PBE0-D3(BJ) run on gas-phase reaction B(SiMe3)Cl2 → BCl2 + SiMe3 finished: B-Si distance to the leaving ligand in the reactant = 2.026 Å, total Wiberg-Mayer bond order to the leaving ligand = 0.91, relaxed force constant of the bond that breaks = 209 N/m, Bader charge on the leaving ligand in the reactant = 0.66 e, electronic dissociation energy to unrelaxed fragments = 372 kJ/mol
PBE0-D3(BJ) run on gas-phase reaction BH2(SiMe3) → BH2 + SiMe3 finished: B-Si distance to the leaving ligand in the reactant = 2.014 Å, total Wiberg-Mayer bond order to the leaving ligand = 0.96, relaxed force constant of the bond that breaks = 203 N/m, Bader charge on the leaving ligand in the reactant = 0.61 e, electronic dissociation energy to unrelaxed fragments = 370 kJ/mol